First-principles data

| Formula | Symmetry | Theory | Result |
|---|---|---|---|
| GdAu | Cmcm | r2SCAN meta-GGA | ε_2^inter(0.5 eV) 62; ε_2^inter(0.75 eV) 63; ε_2^inter(1 eV) 36; ε_2^inter(1.25 eV) 29; ε_2^inter(1.5 eV) 22; ε_2^inter(2 eV) 14 |
| tetragonal CaNiIrP2 | I-4m2, No. 119 | r2SCAN meta-GGA | wavelength at the reflectance minimum 430 nm; reflectance at the dip 38 % |
| Mn3Pd3Pt2 | Cmmm | r2SCAN meta-GGA | number of electrons in occupied 3d states per Mn atom 5.4; manganese 3d band centre (filled states only, Fermi level at zero) -3.06 eV; number of electrons in occupied 4d states per Pd atom 9.4; palladium 4d band centre (filled states only, Fermi level at zero) -2.88 eV; number of electrons in occupied 5d states per Pt atom 9.1; platinum 5d band centre (filled states only, Fermi level at zero) -3.11 eV |
| rhombohedral LaBr2F | R3m, No. 160 | r²SCAN+rVV10 | average electron effective mass 43.00 m_e |
| Y2Te4O11 | C2/c | r2SCAN meta-GGA | C44 41.2 GPa; C55 50.4 GPa; C66 51.3 GPa; C15 -18.3 GPa; C25 -10.5 GPa; C35 -23.7 GPa |
| tetragonal TiFe6Ge | P4/mmm, No. 123 | r2SCAN meta-GGA | incompressibility 147 GPa |
| Y12MgCo5 | Immm | r2SCAN meta-GGA | density of states at the Fermi energy 0.76 per eV per atom |
| monoclinic Sc4Ga5Si2 | P2/m, No. 10 | r2SCAN meta-GGA | bare intraband plasma frequency ħω_p 3.75 eV; smallest principal value of unscreened ħω_p 3.28 eV; lowest plasmon frequency 14.77 eV; solar energy absorption of an opaque layer 42 %; daylight transmittance of a 10 nm film 22 %; hyperbolic spectral bandwidth Δ(ħω) 0.00 eV |
| orthorhombic Pd2InBi | Pbcm, No. 57 | r2SCAN meta-GGA | formation energy -0.4 eV atom⁻¹ |
| tetragonal Ni3Cu | I4/mmm, No. 139 | r2SCAN meta-GGA | shear modulus μ 88.3 GPa; tensile modulus 232 GPa; Poisson's ratio ν 0.31; density 9.29 g/cm^3; K 205 GPa; universal anisotropy factor A_U 1.1 |
| rhombohedral Ca3Ni6RuB2 | R-3m, No. 166 | r2SCAN meta-GGA | absorption cross section per unit volume of a small sphere in water from 400 to 700 nm 20 μm²/μm³; absorption cross section per unit volume of a small sphere in water from 700 to 1350 nm 5.0 μm²/μm³ |
| triclinic C12H10O16Tb2 | P-1, No. 2 | r²SCAN+rVV10 | shear modulus μ 23.2 GPa; tensile modulus 59.9 GPa; Poisson's ratio ν 0.29; density 3.07 g/cm^3; K 36.4 GPa; universal anisotropy factor A_U 4.5 |
| trigonal TbPuPBr2 | P3m1, No. 156 | r²SCAN+rVV10 | ε_2^inter(3 eV) 6.0; ε_2^inter(5 eV) 3.9 |
| monoclinic KCdPdCl6 | C2, No. 5 | r²SCAN+rVV10 | energy above hull (E_hull) 64 meV per atom; E_coh per atom 2.88 eV atom⁻¹; density 3.16 g/cm^3 |
| Cu2HgSiTe2S2 | C2 | r2SCAN meta-GGA | B/G 2.42; longitudinal sound velocity 4.05 km/s; transverse wave speed c_T 2.09 km/s; Debye velocity 2.34 km/s; Debye temperature T_D 244 K; κ_ph,min 0.56 W/(m·K) |
| Tl3Cr2ZrSe6 | C2/m | r²SCAN+rVV10 | number of electrons in occupied 6s states per Tl atom 1.8; thallium 6s band centre (filled states only, Fermi level at zero) -5.87 eV; number of electrons in occupied 6p states per Tl atom 1.1; number of electrons in occupied 3d states per Cr atom 4.7; chromium 3d band centre (filled states only, Fermi level at zero) -2.82 eV; number of electrons in occupied 4d states per Zr atom 2.6 |
| TlV4O8 | Cm | r²SCAN+U | effective DOS N_v (T = 300 K) 5.7e+20 cm⁻³; spacing between the uppermost valence band and the next one of like spin 0.07 eV; absolute energy difference between the majority- and minority-spin VBMs 1.67 eV |
| tetragonal Np(BH4)4 | P42/nmc, No. 137 | r²SCAN+rVV10 | electron density-of-states effective mass 21 m_e; N_c at room temperature 2.5e+21 cm⁻³; energy separation to the next conduction band of the same spin 0.00 eV; energy of the opposite-spin conduction band minimum above the CBM 0.94 eV; hole density-of-states effective mass 21 m_e; effective DOS N_v (T = 300 K) 2.4e+21 cm⁻³ |
| TiRh2Au | P4/mmm | r2SCAN meta-GGA | plasma frequency 4.07 eV; root mean square (RMS) electron velocity on the Fermi surface 3.83 ×10⁵ m/s; ρ_0λ product 12.6 ×10⁻¹⁶ Ω m²; lowest plasma frequency ω_p 3.68 eV; ħω_p (max) 4.26 eV; figure of merit ρλ along the optimal transport axis 11.3 ×10⁻¹⁶ Ω m² |
| monoclinic GeS | P21/m, No. 11 | r²SCAN+rVV10 | average electron effective mass 0.21 m_e |
| monoclinic Sr2GeP2 | P21/c, No. 14 | r²SCAN+rVV10 | energy above hull (E_hull) 20 meV per atom; E_coh per atom 4.04 eV atom⁻¹; density 4.00 g/cm^3 |
| orthorhombic Pb3O2Br2 | Pnma, No. 62 | r²SCAN+rVV10 | average Bader charge of Pb 1.28 e; average Bader charge of O -1.23 e; average Bader charge of Br -0.68 e |
| orthorhombic KLaMgS3 | Pnma, No. 62 | r²SCAN+rVV10 | average Bader charge of K 0.82 e; average Bader charge of La 1.94 e; average Bader charge of Mg 1.66 e; average Bader charge of S -1.47 e |
| tetragonal Ba2Au3ZnGa4 | P-4m2, No. 115 | r2SCAN meta-GGA | incompressibility 66 GPa |